compound & space group & method & result \\
\hline
PtPdV & #44 & r²SCAN & Drude plasma frequency 3.68 eV; Fermi velocity v_F (rms) 3.60 ×10⁵ m/s; figure of merit ρ_0λ 14.9 ×10⁻¹⁶ Ω m²; ω_p,min 2.82 eV; maximum plasma frequency 4.41 eV; resistivity–mean free path product along the best axis 12.2 ×10⁻¹⁶ Ω m² \\
Ca2Au5Ga2 & P4/mmm & r²SCAN & DOS at the Fermi level (SOC included) 0.31 per eV per atom \\